At the isotropic Eliashberg theory in r2SCAN level, orthorhombic La<sub>4</sub>N<sub>3</sub>F (Cmmm, No. 65) shows an isotropic Eliashberg T<sub>c</sub> of 1.5 K.

According to DFT-r2SCAN, monoclinic HgCu<sub>2</sub>GeTe<sub>2</sub>S<sub>2</sub> (C2, No. 5) has an enthalpy of formation of -0.24 eV atom⁻¹.